First-principles data

compound  symmetry  method  modulus of rigidity [GPa]  Young's modulus [GPa]
Hf4Ta3Mo4Os  C2/m  r²SCAN  77  205